compound; symmetry; system; theory; remark; surface energy γ [J/m^2]
CuAu2Sc3 (110); P4/mmm; 9.4 Å thin film; HSE12s; doubtful: it includes the strain energy of another functional's geometry; 1.29
GaNb4Ge (101); P4/mcc; 8.0 Å thin film; PET-OMAD-S (machine-learned potential); -; 2.21
hexagonal MgB2 (10-11); -; 6.3 Å thin film; r2SCAN+rVV10; -; 2.21
Fe5C2; C2/c; (001) surface, 4.9 Å film; DFT (PBEsol); -; 2.99